Computed values

Q: What does rigid-ion Morse (force field) give for TiSnO4 in No. 14 (remark: doubtful: the cell and its end members may not have kept one structure)?
A: The energy of mixing from SnO2 and TiO2 in the Pa-3 structure is -17.43 meV/atom.